reaction HBr* → Br* + H* on Si-terminated C54-TiSi2(111) precovered with 18.4 Si per nm², in-plane cell area 1.36 nm² by r2SCAN+rVV10//rev-vdW-DF2 (remark: the same calculation in rev-vdW-DF2 missed its lab check on clean surfaces' barriers; the surface itself rearranges; the layer rearranges into a lower form than its reference; an adsorbed state may be short-lived; the layer is metastable; a lower path, on which other bonds change too, may exist) → activation energy from the adsorbed reactant 0.43 eV, reverse barrier referenced to the products adsorbed separately 2.38 eV
bare TiN(100), reaction HfCl4 → HfCl3* + Cl* at a full inhibitor layer of 3-hexyne (bound by hexyne → C6H9* + ½ H2; 2.8 per nm²), less one molecule per cell,, 1.78 nm² cell, gas at 10 Pa by transition-state theory on r2SCAN+rVV10 (remark: not checked against measurements; its electronic state is in doubt; with estimated vibrations) → Arrhenius activation energy for reaction from the adsorbed state (250 °C) 0.95 eV, log₁₀ of the Arrhenius prefactor for the surface reaction starting from the adsorbed state, in s⁻¹, at 250 °C 13.1, common logarithm of the forward reaction rate coefficient (per second, from the adsorbed state) at 250 °C 4.0, log10 of the backward rate constant (s⁻¹) at 250 °C 11.2, log10 of the site-normalised forward rate (s⁻¹) at 250 °C, reverse step neglected 3.7
H-passivated Ge(100)-2×1 surface made up of H–Ge–Ge–H dimers, band of the Ge-H stretch of GeH bonded to three Ge (one mode per cell) at the reacting site after the step Ge-H* + HfCl4 → Ge-HfCl3* + HCl, in-plane cell area of 1.3 nm² by PBEsol (remark: not checked against measurements; the product may have lower forms) → infrared intensity I_⊥ (per cell, field perpendicular to the surface plane) 14 km/mol
gas-phase ligand exchange Cu(acac)2 + AlH(CH3)2 → CuH(acac) + Al(acac)(CH3)2, acac: acetylacetonate by r2SCAN-D4//ωB97X-D3(BJ) (remark: not checked against measurements) → ΔH_rxn at 298 K -109.5 kJ mol⁻¹
gas-phase reaction Al(N(CH3)2)2(dmap) → Al(CH3N(CH2)CH2CH(CH3)O)(N(CH3)2) + HN(CH3)2, dmap: 1-dimethylamino-2-propoxide by transition-state theory on PBE0-D3(BJ) with Lindemann falloff (remark: the same calculation in ωB97M-V missed its lab check on main-group rates; the saddle lies below the separated products) → base-10 logarithm of the reaction rate constant in s⁻¹ at 300 °C in N2 at 100 Pa -1.9
wurtzite GaN (space group P63mc), Rh_Ga center by r2SCAN with HSE06 band edges → highest stable charge state 2 e, lowest value of q among the stable charge states -1 e
bare NiAl(110) surface, surface Ni atom (bonded to 6 Al and 4 Ni, and to 2 C of the adsorbate; 0.1 Å above the adsorbate-free surface's top heavy atom; one of 2 alike) beside intact adsorbed CpH, θ = 1.08 nm⁻² by r2SCAN+rVV10 → shortest Ni-Al bond distance 2.48 angstrom, distance from Ni to its farthest bonded Al neighbor 2.59 angstrom, d_min(Ni–Ni) 2.88 angstrom, length of the longest nickel–nickel bond 3.05 angstrom, shortest Ni(surface)–C(adsorbate) bond length 2.03 angstrom, length of the longest nickel–carbon bond to the adsorbed species 2.16 angstrom
alpha-quartz SiO2 (space group P3221), As on Si's site next to C on O's site, charge 0, C1 symmetry, local vibrational mode: the 2nd highest of 2, an asymmetric Si-C-As stretch, in a phonon gap by HSE06 at r2SCAN's lattice (remark: its lab check passed, but had no case like this; may lie within the host's longitudinal optical band) → wave number within the harmonic approximation 920 cm^-1
isolated neutral Na–Y diatomic system, lowest electronic state found, classical scattering, repulsive part of the potential, Na projectile on a stationary Y target, lab-frame energy by scalar-relativistic r2SCAN (remark: not checked against measurements) → nuclear stopping power per unit atomic number density at 126 eV 142 eV Å², nuclear stopping power per unit atomic number density at 378 eV 234 eV Å², nuclear stopping power per unit atomic number density at 1259 eV 387 eV Å², nuclear stopping power per unit atomic number density at 3776 eV 529 eV Å²
gas-phase dissociative ionization e⁻ + AlCp → Al⁺ + Cp + 2 e⁻ by ωB97M-V//ωB97X-D3(BJ) (remark: not checked against measurements) → 0 K thermochemical threshold energy 9.76 eV
dimer-reconstructed Si(100)-(2×1) surface with each dimer atom capped by one H, etch step (*O)(*Si)(*SiH)SiF + HF(g) + H2O(g) → (*O)(*Si)SiF2 + *SiH2 + H2O(g) (HF breaking the Si-Si dimer bond, with H2O as the proton's relay; O inserted in one of its back bonds), surface area of 1.18 nm² per cell by HSE06-D3(BJ)//r2SCAN+rVV10 (remark: not checked against measurements) → total adsorption energy of both molecules before reaction, negative if bound -0.81 eV, reaction energy from the separated reactants to the separated products -1.73 eV, reaction energy with products still adsorbed, relative to the separated reactants -1.93 eV, energy of the desorbed gaseous product relative to its adsorbed state 0.20 eV
β-Si3N4(0001) with 6.0 NH2 and 6.0 NH per nm², etch step (*N)HfF3 + H2O(g) → *NH + HfF3(OH)(g) (H2O breaking the last Hf-N back bond; once the site has reacted with 2 HF; Hf in place of the reacting Si atom; the site also has a dative bond to *NH2), 1.50 nm² cell by r2SCAN+rVV10 → highest occupied level of the slab relative to the vacuum level before reaction -5.11 eV, lowest unoccupied orbital energy of the initial slab on the absolute vacuum scale -0.99 eV, highest occupied orbital energy ε_HOMO of the slab relative to E_vac (post-step, any volatile product removed) -4.28 eV, E_LUMO − E_vac of the slab (after the step, any gaseous product desorbed) -0.55 eV
hydroxylated monoclinic ZrO2(-111) with 4.5 bridging OH nm⁻², reaction [C6H5N]H* + Ru(EtCp)2 → [C6H5N]Ru(EtCp)* + EtCpH (Ru(EtCp)2 = bis(ethylcyclopentadienyl)ruthenium) at a full inhibitor layer of aniline (bound by aniline + OH* → C6H6N* + H2O; 2.3 per nm²), less one molecule per cell,, A = 1.33 nm² per cell by HSE06-D3(BJ)//r2SCAN+rVV10 (remark: not checked against measurements) → E_TS relative to the separated reactants 1.88 eV, energy barrier with respect to the adsorbed state 3.33 eV, reaction energy with the products still adsorbed, referenced to the separated reactants 1.36 eV, reaction energy from the separated reactants to the separated products 0.90 eV
MgO (space group Fm-3m), Co_Mg center, 1×10²⁰ cm⁻³ of defects in the +1 charge state, neglecting phonon-carrier scattering by r2SCAN + T-matrix and Boltzmann transport (remark: this method missed its lab check on dopants that give free carriers; the defect's scattering is probably a little low) → lattice thermal conductivity (T = 300 K, boundary mean free path Λ_b = 20 nm) 18.0 W m-1 K-1, lattice thermal conductivity (T = 300 K, boundary mean free path Λ_b = 100 nm) 28.8 W m-1 K-1, lattice thermal conductivity (T = 300 K, boundary mean free path Λ_b = 1000 nm) 38.8 W m-1 K-1
an O vacancy holding one H in amorphous In-Ga oxide (In:Ga = 2:1), mean over sites by DD-PBE0 (remark: a learned potential made the glass; not checked against measurements; in r2SCAN it would probably ionise first at some sites) → lowest single-jump barrier, M–H → M′–H, charge +1 1.73 eV, lowest saddle-point energy relative to the metal-bound H state for a single hop to a hydroxyl, q = +1 1.30 eV
amorphous InGaZnO4 (cooled at 3 K/ps), Ga atom (bonded to 4 O; to 5 O without the defect; 2.73 Å from the defect) at interstitial H (charge -1; as H on metal; nearest metals In at 1.7 Å, Zn at 2.5 Å, Ga at 2.7 Å, Ga at 2.7 Å and Ga at 3.6 Å) by r2SCAN (remark: such values missed their lab check; a learned potential made the glass; usually not the lowest form at this charge; includes a lasting rearrangement of the glass; the sign means little, as η is near 1) → NQCC C_Q for Ga-71 11.3 MHz, quadrupole asymmetry parameter η 0.99
clean NiSi(010) slab (Miller indices referred to the Pnma cell with b shortest), surface Ni atom (bonded to 5 Si, and to Cr of the adsorbate; 0.1 Å above the adsorbate-free surface's top heavy atom) beside reacted Cr(CO)6 (split into C5CrO5 (on Ni and Si) and CO (on Ni)), θ = 0.89 nm⁻² by RPBE ΔSCF on r2SCAN+rVV10 geometries (remark: its lab check passed, but had no case like this; the thin slab distorts; the surface is metastable, as it has a lower form; other products may be lower) → Ni 2p3/2 binding energy shift relative to the substrate peak -0.73 eV
monolayer PtS2 supported by a polar CuInP2S6 monolayer, √3×√3 on 1×1, 30° twist, polar layer lattice-matched by strain, its polarization P directed toward PtS2, contact at its Cu-side surface by rev-vdW-DF2 with spin-orbit coupling (remark: not checked against measurements) → valence band maximum relative to the vacuum above (at 0.67 of the way from Γ to M in the supercell's folded zone) -6.008 eV, share of the VBM partial charge density in layer 1 from the bottom 54 %, share of the VBM partial charge density in layer 2 from the bottom 46 %, conduction band minimum relative to the vacuum above (at 0.67 of the way from Γ to K in the supercell's folded zone) -4.786 eV, contribution of layer 1 from the bottom to the conduction band minimum 8 %, contribution of layer 2 from the bottom to the conduction band minimum 92 %
Cu2O(100) with 5.6×10¹⁴ cm⁻² bridging OH (copper native oxide model), reaction OH* + Hacac → acac* + H2O (Hacac = acetylacetone (enol)), 1.43 nm² supercell, gas pressure 10 Pa by transition-state theory on HSE06-D3(BJ)//r2SCAN+rVV10 (remark: r2SCAN+rVV10 missed its lab check on sticking probabilities) → log₁₀ of the net reaction rate per surface site (s⁻¹) at 150 °C, side reactions ignored -2.9, log₁₀ of the net reaction rate per surface site (s⁻¹) at 250 °C, side reactions ignored -2.5, log₁₀ of the net reaction rate per surface site (s⁻¹) at 350 °C, side reactions ignored -2.1, log₁₀ of the net reaction rate per surface site (s⁻¹) at 450 °C, side reactions ignored -1.9
clean Ru(0001) surface, S atom (bonded to 4 F, and to 2 Ru of the surface) of intact adsorbed SF4, θ = 0.99 nm⁻² by r2SCAN on r2SCAN+rVV10 geometries (remark: at best metastable, as a reacted form is lower) → Q_Bader of S (ground state) 1.70 e, q_Bader(S) with the core hole (hole charge included) 1.14 e, adsorbate's uptake of Bader electrons in response to core ionisation (overstates the charge transfer) 1.05
reaction Ir(EtCp)(chd)* → Ir(cyclo[C(CHCH3)CHCHCHCH])(chd)* + H* on Ir(111), chd: 1,3-cyclohexadiene by rev-vdW-DF2 (remark: this method puts whole depositions too far uphill) → reaction energy relative to isolated adsorbed species, without coadsorbate interactions -2.99 eV
MnCl2(10-14) surface, reaction Mn* + pyridine(g) → Mn(py)* (py = pyridine) at a top Mn atom (originally bonded to 5 Cl), surface area of 1.58 nm² per cell by ωB97M-V//r2SCAN+rVV10 (remark: not checked against measurements) → ΔE of ligand uptake -1.25 eV
amorphous In-Ga-Zn oxide (In:Ga:Zn = 1:1:2), Zn atom (neighbours O at 1.84, 1.85 and 2.06 Å; nearest metal In at 2.81 Å; 1.91 Å from the defect) at an O vacancy (charge +1; the missing O was bonded to 3 In and 1 Zn; nearest metals Zn at 1.9 Å, In at 2.1 Å, In at 2.4 Å, In at 2.7 Å and Zn at 3.6 Å) by LAK on r2SCAN geometries (remark: a learned potential made the glass; it may ionize in a larger cell; this form is never the stable one in HSE06) → local s spin magnetization inside the PAW sphere 0.006 electrons, atomic p spin population (PAW sphere) 0.020 electrons, atomic d spin population ρ_d within the PAW radius 0.025 electrons
Mo in place of one Si atom in the top plane of the Si-terminated MnP-type RhSi(011) surface, lattice constants ordered b < a < c by rev-vdW-DF2 (remark: this method missed its lab check on pure metals; magnetic, but relaxed without spin; reference state: a whole plane shifted sideways, so it may depend on the slab's size) → ΔE_seg (this site minus the equivalent site at 4.2 Å depth) -0.01 eV